Computed values

Task: estimate the r2SCAN molecular dynamics result for one impact of a neutral 50 eV Ar atom on H-passivated 2×1 Si(100) surface with each dimer atom capped by a single H (θ = 75°, impact parameters 1.98 Å to H at 1.4 Å above the top and 1.01 Å to H at 1.4 Å above the top, T = 0 K, depth z positive into the slab from the highest host atom, z < 0 above it) (remark: one trajectory, not a mean).
Answer: kinetic energy of the projectile (at 0.8 fs) 50.01 eV, kinetic energy of the projectile (at 5 fs) 49.95 eV, kinetic energy of the projectile (at 9.2 fs) 49.79 eV, kinetic energy of the projectile (at 13.4 fs) 49.59 eV, kinetic energy of the projectile (at 17.6 fs) 49.57 eV and kinetic energy of the projectile (at 21.8 fs) 49.68 eV